First-principles data

## Al on Hf's site in a stack of monoclinic HfO2(001) between TiN(111) electrodes, 3.1 Å from the electrode's outer plane at interface 1, in the monoclinic HfO2, at a site bonded to 6 O, 6.3×10¹³ per cm²
PBEsol results
remark: one site in one model; the oxide holds a little charge at the Fermi level; only its sign was checked against measurements
electron Schottky barrier shift (positive if the effective work function rises): 0.01 eV

## N vacancy in an a-ZrO₂ stack contacted on both sides by TiN(001) electrodes, site in the electrode's interface layer (interface 1), CN(Ti) = 5, 8.6×10¹³ cm⁻²
PBEsol results
remark: one site in one model; the oxide holds a little charge at the Fermi level; only its sign was checked against measurements
electron Schottky barrier shift (positive if the effective work function rises): -0.02 eV